DFT results

compound & symmetry & functional & result \\
\hline
Cs5SiP3 & Pnma & r²SCAN and r²SCAN+rVV10 & ε(0) 12 \\
Bi3SbS6 & P2_1/m, #11 & r²SCAN+rVV10 & mean Bi on-site force constant 101 N/m; mean Sb on-site force constant 95 N/m; mean S on-site force constant 84 N/m \\